Calculated properties

compound, symmetry, case, method, remark, result, lab value
gold niobium sulfide (AuNbS₃), Cmcm, "Sᵢ⁰ center, 30-atom cell", r2SCAN, -, maximum host-atom displacement 0.451 Å, -
ZrPdNiSn, F-43m, "Nb substituting for Zr, 1 in 8", r2SCAN, doubtful, substitution energy E_sub 1.39 eV, -
Rb2TeSe2, Cc, -, r2SCAN, -, lattice constant a 8.010 Å; unit cell dimension b 11.09 Å; cell parameter along the c axis 8.091 Å, -
Ba₂AuCu intermetallic, Amm2, "(110)-oriented surface, 9.7 Å film", BLYP, doubtful: it includes the strain energy of another functional's geometry, surface energy per unit area 0.50 J m⁻², -
ZnGeP2, C2, -, MACE-MPA-0 (machine-learned potential), -, elastic stiffness constant C44 44.43 GPa; VRH Poisson's ratio 0.303; longitudinal sound velocity v_l (polycrystalline) 5.299 km/s; shear sound speed (polycrystalline) 2.818 km/s; Θ_D (elastic) 341.9 K, "ZnGeP2 (chalcopyrite, I-42d): Debye temperature = 420 K"
Sn₂GeSeTe₂, P3m1, "Bi_Se center (next to 6 Sn), 1 in 6", HSE06, -, calculated largest E_g near the Fermi energy 0.314 eV; calculated E_LUMO − E_HOMO 0.000 eV, -
WMo₃S₆Te₂, Pm, "Va_Mo⁰ center (site 3 of 3), 24-atom cell, from the pure elements", r2SCAN+rVV10, -, E_form 5.28 eV, -
Sc₅CNCl₇, Cm, middle pair, HSE06, doubtful: it includes the strain energy of another functional's geometry, pairwise interaction energy ΔE_int (positive = repulsive) -0.273 eV, -